DFT results

With r²SCAN+rVV10, we obtain for the band of the symmetric N-H stretch of NH2 bonded to Hf (3 modes per cell) at the reacting site after the step N-HfCl(NH2)2* + NH3 → N-Hf(NH2)3* + HCl (earlier: HfCl4 binds at N-H and loses Cl as HCl, then NH3 replaces the grafted group's Cl with NH2, releasing HCl (twice)) on β-Si3N4(0001) with NH2 and NH coverages of 6.0 and 6.0 nm⁻² (lateral cell size 1.5 nm²) (remark: such values missed their lab check in r2SCAN+rVV10; the product may have lower forms) a harmonic wavenumber of the band's lowest mode of 3467 cm-1 and a harmonic wavenumber of the band's highest mode of 3484 cm-1.
Calculations on the band of the C-C stretch of CH3 bonded to C (2 modes per cell) at the reacting site after the step ZnEt2 → ZnEt* + Et* on O/Ru(0001) at θ = 1/4 ML, hcp hollow sites, (2×2) (lateral cell size 1.0 nm²) with r²SCAN+rVV10 (remark: such values missed their lab check in r2SCAN+rVV10; the product may have lower forms) yield a harmonic wavenumber of the band's lowest mode of 1004 cm-1 and a harmonic wavenumber of the band's highest mode of 1016 cm-1.